DFT results

Crystal; Space group; System; Theory; Remark; Result
a shorted capacitor of tetragonal (P4mm) PbZr0.5Ti0.5O3 (001) between TiN(001) electrodes; -; 16 cation planes thick, ending in (Zr,Ti)O2 below and PbO above, ordered alloy, rock-salt TiN strained to fit the film, abrupt single-domain model, polarized toward the top interface; r²SCAN+rVV10; "not checked against measurements; the electrode is strained by up to 5.5%"; "out-of-plane zero-field polarization of the structure at the film center 85.2 μC/cm2; out-of-plane strain at the film center relative to bulk with the same in-plane lattice parameters 0.1 %"
RuAl (CsCl prototype), Σ3 (111)[11̄0] symmetric tilt grain boundary, Ag on Ru site; -; one solute atom per 0.62 nm²; DFT-PBEsol; "not checked against measurements; the fracture surfaces are metastable"; free-surface minus interface segregation energy per solute atom (Rice-Wang, negative = embrittling), with the most stable site on either fracture surface -2.35 eV
In-Ga-Zn oxide (amorphous, 1:4:1 metal atomic ratio); -; O atom (neighbours Ga at 1.84 Å (which has 4 O), Ga at 1.87 Å (4 O), Ga at 2.04 Å (6 O)), defect-free, quenched sample 3; DFT-r2SCAN; "not checked against measurements; a learned potential made the glass"; O 1s XPS binding energy shift (initial-state approximation) referenced to the mean of all O sites in the defect-free film -0.09 eV
hydroxylated monoclinic HfO2(001), with 7.6 bridging OH per nm², then modified (added HF: 0.9 per nm²); -; recoil ejection of HfF from the surface, kick along the outward normal to the group HfF as a whole, which has 6 Hf-O bonds to the surface and whose Hf lies 1.90 Å below the highest atom, 1.06 nm² cell at 0 K, one trajectory after a recoil of 18.02 eV, the departing fragment being the kicked atoms with any ligands that hung on them, less any that have broken away; r²SCAN molecular dynamics; may be off, as the trajectory didn't conserve energy well; "peak retarding force on the leaving fragment 5.19 eV/Å; height of the departing fragment above its starting position at the greatest restoring force 1.54 Å"
entrance-channel complex of the protolysis NbF₅(g) + CH₃C(O)OH(g) → Nb(CH₃C(O)O)F₄(g) + HF(g); -; singlet; ωB97M-V//ωB97X-D3(BJ); not checked against measurements; relative enthalpy at 298 K (vs. separated reactants) -109.0 kJ mol⁻¹
Al_Zn near the a-Al₂O₃/a-InGaZn₄O₇ interface; -; 3.8 Å into the amorphous InGaZn4O7 from interface 2, at a site bonded to 5 O; TASK; "one site in one model; shallow levels aren't counted"; only stable charge state within the gap of amorphous InGaZn₄O₇ 1 e
Sn at the coincidence interface of Mo(110) with two sheets of graphene; -; one solute atom per 1.12 nm², matched at 16:22 surface cells, rotated by 6.2°, graphene strained by -0.1% and -2.6%; r²SCAN+rVV10; "not checked against measurements; an idealized interface, with no sites tried inside the graphene"; fracture-surface segregation energy of a solute in Mo, from a bulk substitutional site to the Mo fracture surface, negative if bound -2.52 eV
beta-Si3N4; P63/m; O on N's site next to interstitial O, on the N site with 3 Si neighbours at a mean 1.74 Å, net spin 1 μB at charge -2 and 0 μB at charge -3; DFT-r2SCAN; "one charge is never the lowest (negative U); this method missed its lab check"; "triple acceptor level (−2/−3) above E_v 4.10 eV; triple acceptor level (−2/−3) below E_c 0.89 eV"
h-BN; P6₃/mmc; C_{N}–C_{N} pair, at the measured lattice, charge -1, spin 1/2, about C2v symmetry, nucleus: B with 3 N at 1.43 to 1.46 Å, 2.91 Å from the atom with the most spin, mean of 2 alike; r²SCAN on HSE06 geometries; -; "¹¹B nuclear quadrupole coupling eQV_zz/h 3.72 MHz; Voronoi spin population of the atom -0.002 electrons"
a-SiO₂-coated a-InGaZnO₄; -; "In atom (bonded to 4 O at 2.12 to 2.18 Å and 1 N at 2.14 Å; bonded to the added N; 0.9 Å into the amorphous InGaZnO4 from the interface) at an O vacancy with added NH (charge 0; 1.6 Å into the amorphous InGaZnO4 from the interface) in a stack"; PBEsol ΔSCF on HSE06 geometries; "atoms' shifts narrowly missed their lab check; one small model of the interface"; "E_B − ⟨E_B⟩ for In 3d (average taken inside the amorphous InGaZnO₄ without the defect) 0.72 eV; initial-state (IS) core-level shift ΔE_IS of In 3d, with the mean binding energy inside the defect-free amorphous InGaZnO₄ taken as zero 0.64 eV; final-state contribution to the In 3d core-level shift relative to the mean line inside defect-free amorphous InGaZnO₄ 0.08 eV"
In1 Sb1; F4̄3m; in shear on (111) along [-1-12], other stresses relaxed; DFT-r2SCAN; on a k-mesh that may miss the band edges; "calculated band-gap energy under 0% shear deformation 0.00 eV; calculated band-gap energy under 1.4% shear deformation 0.00 eV; calculated band-gap energy under 3.5% shear deformation 0.00 eV; calculated band-gap energy under 7% shear deformation 0.00 eV; calculated band-gap energy under 10.5% shear deformation 0.08 eV; calculated band-gap energy under 14% shear deformation 0.00 eV"
Mo2C; Pbcn; O migration by the interstitial mechanism; PBEsol on rescaled r²SCAN geometries; "not checked against measurements; the lowest interstitial has a host atom off its site, which may take a high barrier to reach; in the undisturbed crystal it would dissolve less, bind to vacancies more strongly and perhaps move faster; reaching this path from the most stable site may cost more"; "[001] migration barrier ΔE_mig without zero-point vibrational energy (ZPVE) 0.91 eV; energy barrier for [001] diffusion with zero-point vibrational energy from r2SCAN 0.86 eV"
transition state of the gas-phase ligand exchange Pt(CH3)2(cod) + GeH4 → PtH(CH3)(cod) + GeH3CH3; -; "singlet path, step 2 of 2; cod: 1,5-cyclooctadiene"; ωB97X-D3(BJ); -; "Pt–C distance (bond broken in the reaction) 2.41 Å; Mayer bond index of the Pt-C bond that the reaction cleaves 0.37; Ge–H distance (bond broken in the reaction) 2.47 Å; Mayer bond index of the Ge-H bond that the reaction cleaves 0.07; Pt–H distance (bond formed in the reaction) 1.62 Å; Pt-H MBO (bond formed on reaction) 0.73"
diamond cubic Si; Fd3̄m; Nᵢ–S_{Si} pair, charge 0, spin 1/2, about Cs symmetry, nucleus: Si with 1 S at 2.34 Å and 3 Si at 2.34 to 2.36 Å, with the most spin, mean of 2 alike; DD-PBE0 on HSE06 geometries; "the cell is far too small for this state; the isotropic part lacks core polarization"; "Si-29 contact hyperfine constant -37.9 MHz; silicon-29 dipolar hyperfine coupling constant (A∥ − A_iso)/2 -7.68 MHz"
hexagonal GaN; -; Mn_{Ga}–B_{Ga} pair, charge +2, Cs symmetry, local vibrational mode: the highest of 8 found about its light atoms; HSE06 at r²SCAN's lattice; -; ω_harm 948 cm⁻¹
interfacial Cr in the Cu(111)/Ta-TaN(0001) coincidence interface (Ta-terminated TaN, WC structure type); -; one solute atom per 0.66 nm², matched at 4:3 surface cells, rotated by 30°, TaN strained by -0.6% and -0.6%; RPBE; "the same calculation in r2SCAN missed its lab check; an idealized interface, with no sites tried inside the TaN; the conductor would break within itself first"; change in ideal work of separation per segregant atom, Rice-Wang thermodynamic model, segregant on the TaN fracture surface (negative if embrittling) -0.06 eV
p(2×1)-O/W(110) (0.5 ML, threefold hollow); -; "surface W atom (bonded to 2 O and 10 W, and to Cl of the adsorbate; 1.1 Å below the adsorbate-free surface's top heavy atom) beside the adsorbed product of the step MoO2Cl2 → MoO2Cl* + Cl*, coverage 0.88 per nm²"; RPBE ΔSCF on r²SCAN+rVV10 geometries; "its lab check passed, but had no case like this; the product may have lower forms"; "binding energy of the W 4f7/2 photoemission line (zero at the Fermi level, calibrated using one measured line) 31.83 eV; W 4f7/2 relative binding energy (substrate line set to zero) 0.44 eV"
V_O near the interfaces of SiO₂ on polar-terminated Al₀.₂₅Ga₀.₇₅N; -; 2.7 Å into the amorphous SiO2 from interface 2, the N face, (000-1), of Al0.25Ga0.75N against SiO2, at a site bonded to 2 Si; DFT-HSE06; one site in one model; "net spin polarization N↑ − N↓ in charge state 0 0.00 Bohr magnetons; shortest Si–Si internuclear distance across the vacancy with defect charge q = 0 2.39 Å"
wurtzite-type Zn₀.₆₇Mg₀.₃₃O containing In at 4.17% of cation sites and charge-balancing cation vacancies at 2.08% of cation sites; -; stress-free, one quasi-random Zn29Mg16In2O48 cell; DFT-HSE06; not checked against measurements; "lattice constant a 3.283 Å; unit-cell edge c 5.145 Å"
gas-phase reaction WH₂(O)F₂ + H₂ → WH₃(O)F + HF; -; -; r²SCAN-D4//ωB97X-D3(BJ); the same calculation in ωB97M-V missed its lab check on transition metals' reaction enthalpies; enthalpy of reaction at 298 K 98.2 kJ mol⁻¹
bilayer of ZrSSe (Se-Zr-S from the bottom) on HfSe₂ in AbC BaC stacking; -; sites lettered from the bottom, anions in capitals, strained to a common lattice; DFT (LDA); not checked against measurements; calculated band gap E_g 0.2 eV
polar orthorhombic (Pca21) ZrO2 with Lu on 6.25% of the cation sites and compensating vacancies on 1.56% of the O sites; -; (111) film at 0% biaxial strain, one quasi-random Zr30Lu2O63 cell, uniform polarization reversal through the tetragonal structure; r²SCAN+rVV10; "this method missed its lab check; real films switch at far lower fields"; "intrinsic coercive field from the maximum slope of the switching path, forward 7.9 MV/cm; ideal coercive field from the steepest point of the switching energy profile, backward 7.0 MV/cm"
hexagonal La₂O₃; P3̄m1; Oᵢ–Zr_{La} pair, in its lowest form at each charge; DD-r²SCAN; not checked against measurements; "relaxation volume (charge state +2, electron reservoir at the VBM) 6.0 Å³; relaxation volume for q = +2, E_F at the CBM 7.0 Å³"
θ-Al₂O₃; C2/m; F_{O}, on the O site with 3 Al neighbours at a mean 1.79 Å, net spin 1 μB at charge 0 and 0 μB at charge -1, in a metastable form at charge -1; HISS; "one charge is never the lowest (negative U); this method missed its lab check"; "acceptor level (0/−1) above E_v 6.70 eV; acceptor level (0/−1) below E_c 1.14 eV"
V_PF complex close to the Al₂O₃/InP(001) (In-terminated) interface; -; 2.0 Å into the InP from interface 1, the upper cation-terminated (001) face of InP against Al2O3; HISS; "one site in one model; includes a wider rearrangement of the stack; its depth differs with its charge; not checked against measurements"; "passivation reaction energy E_r (products minus reactants) using F₂ molecules as the reference, with the Fermi level halfway between the InP band edges -4.16 eV; defect passivation reaction energy from HF evolving 1/2 H₂, exothermic negative, E_F at midgap of InP -1.12 eV"
In-Ga-Zn oxide (amorphous, 1:3:6 metal atomic ratio); -; "O atom (bonded to 1 Ga and 3 Zn; 3.35 Å from the defect) at an O vacancy holding one H (charge +1; as H on metal; the missing O was bonded to 1 Ga and 3 Zn; nearest metals Zn at 1.8 Å, Zn at 1.8 Å, Zn at 2.7 Å, Zn at 2.9 Å and Ga at 2.9 Å)"; DFT-r2SCAN; "not checked against measurements; a learned potential made the glass; includes a lasting rearrangement of the glass; without the cell's charged background, about 0.2 eV higher per unit of positive charge; with the core hole its sign may differ"; "O 1s XPS binding energy shift (initial-state approximation) referenced to the mean of all O sites in the defect-free film 0.75 eV; initial-state chemical shift of the O 1s XPS binding energy from the same atom's defect-free value 0.15 eV"
the reactant complex of the gas-phase ligand exchange TaH2I3 + AlH3 → TaH3I2 + AlH2I; -; singlet; ωB97X-D3(BJ); -; "entropy change from the isolated reactants at 298 K and 1 bar -153.5 J/(mol K); d(Ta–Al) of the additional bond between the reactants 2.84 Å; Mayer bond order (MBO) of the additional Ta–Al bond linking the reactants 0.38; d(H–Al) of the additional bond between the reactants 1.75 Å; Mayer bond order (MBO) of the additional H–Al bond linking the reactants 0.36; Hirshfeld charge of the first reactant fragment 0.04 e"
Mo(CO)6 adsorbed on Mo(321) precovered with 10.8 O per nm²; -; 1.67 nm² cell; rev-vdW-DF2; an adsorbed state may be short-lived; "net adsorbate charge (Bader partitioning of the electron density) -0.02 e; adsorption-induced work function change -0.10 eV; highest harmonic wavenumber of the adsorbate 2099 cm⁻¹"
monoclinic ZrO2; P21/c; Pt on Zr's site, net spin 0 μB at charge 0 and 1 μB at charge -1; DD-r²SCAN; one charge is never the lowest (negative U); "configuration coordinate displacement ΔQ for the 0/-1 transition 2.26 amu^½ Å; maximum atomic displacement between charge states 0 and -1 0.30 Å"
Fe on Si's site near the interface of pseudomorphic Si0.75Ge0.25 on Si(001); -; 2.1 Å into the Si0.75Ge0.25 from interface 1, at a site bonded to 4 Si; DFT-HSE06; one site in one model; "net spin polarization N↑ − N↓ in charge state 0 4 Bohr magnetons; closest-neighbor bond length of the Fe atom, to Si, charge state 0 2.391 Å; IAO-based partial atomic charge on Fe at total charge 0 0.95 e; max. Hirshfeld spin per atom (Fe, q = 0) 3.47 Bohr magnetons"
first intermediate in the aqueous cleavage of the Si-B bond of Si(OH)3-BH3⁻ (a cluster model of boron-doped silicon) by F⁻; -; "3 further explicit waters, etchant at 1 mol/L, dissociative path; at this point: with the bond whole"; ωB97M-V/SMD//B3LYP-D4; continuum solvation is poor at so high a charge; "Wiberg bond order (WBO) of the silicon–boron bond to the leaving group 0.18; intrinsic atomic orbital partial charge on the central silicon atom 1.83 e; IAO charge on the leaving B -0.36 e"
AlN(10-10), with one NH2 on each top Al and one H on each top N; -; "band of the Al-N stretch of NH2 bonded to Al (mixed with the rock of NH2 bonded to Al; motion of the slab's own bonds; 5 modes per cell) at the reacting site after the step N-H* + MoO2Cl2 → N-MoO2Cl* + HCl, 0.9 nm² cell"; rev-vdW-DF2; the product may have lower forms; ω_harm (intensity-weighted mean) 726 cm⁻¹